Computed values

gas-phase reaction MoCp2H2 → MoCp2H + H by PBE0-D3(BJ) (remark: not checked against measurements) -> BDE_298 269.0 kJ/mol, ΔrS(298 K, 1 bar) 124 J/(mol K)
gas-phase reaction TaF5(NHMe2) → TaF5 + HNMe2 by PBE0-D3(BJ) (remark: not checked against measurements) -> BDE_298 136.7 kJ/mol, ΔrS(298 K, 1 bar) 166 J/(mol K)
the gas-phase reaction SnH3F → SnH3 + F by ωB97M-V//PBE0-D3(BJ) -> BDE_298 489.4 kJ/mol, reaction Gibbs free energy at 298 K and 1 bar 449 kJ/mol, reaction Gibbs free energy at 500 K and 1 bar 422 kJ/mol, reaction Gibbs free energy at 700 K and 1 bar 395 kJ/mol
gas-phase reaction HfCl3(Me-amd) → HfCl3 + Me-amd, Me-amd: N,N'-dimethylacetamidinato by PBE0-D3(BJ) (remark: not checked against measurements) -> BDE_298 477.2 kJ/mol, ΔrS(298 K, 1 bar) 171 J/(mol K)